First-principles data

Within r2SCAN on HSE06 geometries, a calcium dopant on a gallium site complexed with an indium dopant on a gallium site in wurtzite GaN (#186) (charge 0, spin 1/2, about C1 symmetry, nucleus: N with 3 Ga at 1.95 to 1.98 Å and 1 Ca at 2.26 Å, with the most spin) (remark: in a test radical the isotropic part was over 25% off the all-electron value) is found to have a ¹⁴N Fermi contact hyperfine constant of 42.7 MHz and an axial part b of the ¹⁴N hyperfine interaction (A∥ = a_iso + 2b) of 30.2 MHz.
Within DD-PBE0 on HSE06 geometries, an oxygen dopant on a nitrogen site complexed with an oxygen dopant on a nitrogen site in w-AlN (charge +1, spin 1/2, about Cs symmetry, nucleus: N with 4 Al at 1.88 to 1.89 Å, 1.88 Å from the atom with the most spin) (remark: this charge is never the stable one) is found to have a ¹⁴N Fermi contact hyperfine constant of 27.2 MHz, an axial part b of the ¹⁴N hyperfine interaction (A∥ = a_iso + 2b) of 1.89 MHz, a ¹⁴N nuclear quadrupole coupling constant of -0.38 MHz and a Voronoi spin population of the atom of 0.050 electrons.
Within hybrid DFT (HSE06), an aluminum dopant on a boron site complexed with a silicon dopant on a boron site in h-BN (at the measured lattice, charge 0, spin 1/2, about C1 symmetry, nucleus: N with 2 B at 1.43 to 1.44 Å and 1 Si at 1.71 Å, 1.71 Å from the atom with the most spin) is found to have a ¹⁴N Fermi contact hyperfine constant of 18.4 MHz, an axial part b of the ¹⁴N hyperfine interaction (A∥ = a_iso + 2b) of 2.86 MHz, a ¹⁴N nuclear quadrupole coupling constant of -1.01 MHz, an EFG asymmetry (Vxx − Vyy)/Vzz of 0.30, a Voronoi spin population of the atom of 0.054 electrons and a s-orbital spin population in the atom's PAW sphere of 0.006 electrons.
B on Si's site next to Mg on Si's site in beta-Si3N4 (P63/m) (charge 0, spin 1/2, about C1 symmetry, nucleus: N with 1 N at 1.44 Å and 3 Si at 1.88 to 2.03 Å, 1.44 Å from the atom with the most spin) was studied in r2SCAN on HSE06 geometries (remark: in a test radical the isotropic part was over 25% off the all-electron value), where its ¹⁴N Fermi contact hyperfine constant equals 0.85 MHz and its axial part b of the ¹⁴N hyperfine interaction (A∥ = a_iso + 2b) equals 3.15 MHz.